Computed values

Formula & Symmetry & Case & Method & Remark & Result \\
\hline
Ruddlesden-Popper Sr2MnO4 & - & neutral vacancy on the Mn sublattice (VMn), 28 atoms per supercell, pure elements as reference & TPSS & doubtful: it includes the strain energy of another functional's geometry & formation enthalpy 9.3 eV \\
CaGeSi & Cm & As substituting for Si, 1 in 12 & PBE & doubtful & average DOS within approximately ±0.4 eV of the Fermi level 0.245 states/eV per atom \\
Y3Ru & Pnma & - & PET-OMat-S (machine-learned potential) & - & volume per atom 27 Å^3/atom \\
RuS2 (001) & Pnnm & slab thickness = 9.0 Å & PBE & - & E_vac − E_VBM 4.9 eV \\